1. Ti2Co3Cu [R-3m]: r2SCAN (remark: doubtful) elastic constant C13 86.71 GPa, elastic constant C33 250.2 GPa, elastic constant C44 34.74 GPa, largest spin moment on one atom 1.604 μB, Poisson's ratio (Hill average) 0.328, longitudinal speed of sound in a polycrystal 5.834 km/s